- NbZrAl$_4$ (space group F-43m): PET-OMAD-S (machine-learned potential) ΔH$_f$ -0.41 eV/atom